Calculated properties

According to PBEsol, purple plague (AuAl2) (Fm-3m) (+0.75% uniaxial strain along [001]) has a frequency of the lowest Γ-point optical mode (negative values denote imaginary frequencies) of 227.9 cm⁻¹.
According to r2SCAN, WC-type vanadium carbide (biaxially strained by -1% in the (0001) plane) has a frequency of the lowest Γ-point optical mode (negative values denote imaginary frequencies) of 493.5 cm⁻¹.